Calculated properties

When a surface O atom (bonded to 2 Ti, and to Ti of the adsorbate; 0.8 Å below the adsorbate-free surface's top heavy atom) beside intact adsorbed TiCl4 on hydroxylated anatase TiO2(001), with 4.7 terminal OH per nm² (coverage 0.78 per nm²) is calculated with r²SCAN+rVV10 (remark: the real surface's full reconstruction is left out; a bond of the surface opens), the shortest O–Ti bond length is 2.18 Å, the longest O–Ti bond is 2.25 Å and the O–Ti(ads) bond length is 1.75 Å.